compound, space group, system, method, calculated band gap [eV]
Mn2NiPt9, "P-3m1, No. 164", +0.8% biaxial strain in the (0001) plane, HSE06, 0.00